Calculated properties

| formula | system | method | remark | result |
|---|---|---|---|---|
| the aqueous reaction Si(NH2)3(NHSiF3) + H2O → Si(NH2)4 + SiF3(OH) | undissociated molecules at 1 mol/L in pure water, no explicit solvent | r2SCAN-D4/SMD//B3LYP-D4 | checked against only a few measurements | Δ<sub>r</sub>G(25 °C) -21.6 kJ/mol |
| transformation of NH<sub>2</sub>OH plus SiH(OH)(SiH<sub>3</sub>)<sub>2</sub> into Si(OH)(ONH<sub>2</sub>)(SiH<sub>3</sub>)<sub>2</sub> plus H<sub>2</sub> under aqueous conditions | undissociated molecules at 1 mol/L in pure water, no explicit solvent | DLPNO-CCSD(T)/CBS//B3LYP-D4 plus ωB97M-V/SMD solvation | checked against only a few measurements | Δ<sub>r</sub>G(25 °C) -65.5 kJ/mol |
| the aqueous reaction HF + Cd(OH)(SeH)(H2O)2 → CdF(OH)(H2O)2 + SeH2 | undissociated molecules at 1 mol/L in pure water, no explicit solvent | PBE0-D3(BJ)/SMD//B3LYP-D4 | checked against only a few measurements; the continuum hydrates HF too weakly | Δ<sub>r</sub>G(25 °C) 51.3 kJ/mol |
| the aqueous reaction S(O)2(OH)(OOH) + GeH2(OH)(GeH3) → H2SO4 + GeH2(OH)(OGeH3) | undissociated molecules at 1 mol/L in pure water, no explicit solvent | r2SCAN-D4/SMD//B3LYP-D4 | checked against only a few measurements | Δ<sub>r</sub>G(25 °C) -378.9 kJ/mol |
| the aqueous reaction H2O2 + Si(OH)3(OSc(OH)2(H2O)) → Sc(OH)2(OOH)(H2O) + Si(OH)4 | undissociated molecules at 1 mol/L in pure water, no explicit solvent | LC-ωPBE-D3(BJ)/SMD//B3LYP-D4 | checked against only a few measurements | Δ<sub>r</sub>G(25 °C) 10.4 kJ/mol |
| transformation of HOCl plus GeH(SiH<sub>3</sub>)<sub>3</sub> into HCl plus Ge(OH)(SiH<sub>3</sub>)<sub>3</sub> under aqueous conditions | undissociated molecules at 1 mol/L in pure water, no explicit solvent | DLPNO-CCSD(T)/CBS//B3LYP-D4 plus ωB97M-V/SMD solvation | checked against only a few measurements | Δ<sub>r</sub>G(25 °C) -258.2 kJ/mol |
| conversion of HCl and Al(OH)2(NH2)(H2O) to NH3 and AlCl(OH)2(H2O) in an aqueous medium | 1 M undissociated species in pure water, implicit solvent only | ωB97M-V/SMD//B3LYP-D4 | checked against only a few measurements | Δ<sub>r</sub>G(25 °C) -12.5 kJ/mol; ΔE<sub>elec</sub> of reaction -13.3 kJ/mol |
| transformation of HF plus Ge(OH)<sub>2</sub>(GeH<sub>3</sub>)(OGeH<sub>3</sub>) into GeH<sub>3</sub>(OH) plus GeF(OH)<sub>2</sub>(GeH<sub>3</sub>) under aqueous conditions | undissociated molecules at 1 mol/L in pure water, no explicit solvent | PBE0-D3(BJ)/SMD//B3LYP-D4 | checked against only a few measurements; the continuum hydrates HF too weakly | Δ<sub>r</sub>G(25 °C) -32.5 kJ/mol |
| the aqueous reaction H2O2 + SiF(OH)2(CH2SiH3) → H2O + SiF(OH)2(OCH2SiH3) | undissociated molecules at 1 mol/L in pure water, no explicit solvent | r2SCAN-D4/SMD//B3LYP-D4 | checked against only a few measurements | Δ<sub>r</sub>G(25 °C) -296.7 kJ/mol |
| transformation of H<sub>2</sub>O plus Zn(OH)(TeH)(H<sub>2</sub>O)<sub>2</sub> into Zn(OH)<sub>2</sub>(H<sub>2</sub>O)<sub>2</sub> plus TeH<sub>2</sub> under aqueous conditions | undissociated molecules at 1 mol/L in pure water, no explicit solvent | LC-ωPBE-D3(BJ)/SMD//B3LYP-D4 | checked against only a few measurements | Δ<sub>r</sub>G(25 °C) 72.6 kJ/mol |
| transformation of CH<sub>3</sub>C(O)OOH plus GeF(OH)(GeH<sub>3</sub>)<sub>2</sub> into CH<sub>3</sub>COOH plus GeF(OH)(GeH<sub>3</sub>)(OGeH<sub>3</sub>) under aqueous conditions | undissociated molecules at 1 mol/L in pure water, no explicit solvent | ωB97M-V/C-PCM//B3LYP-D4 | checked against only a few measurements | Δ<sub>r</sub>G(25 °C) -372.9 kJ/mol |
| transformation of H<sub>2</sub>O<sub>2</sub> plus Zn(OH)(SeH)(H<sub>2</sub>O)<sub>2</sub> into H<sub>2</sub>O plus Zn(OH)(OSeH)(H<sub>2</sub>O)<sub>2</sub> under aqueous conditions | undissociated molecules at 1 mol/L in pure water, no explicit solvent | r2SCAN-D4/SMD//B3LYP-D4 | checked against only a few measurements | Δ<sub>r</sub>G(25 °C) -150.2 kJ/mol |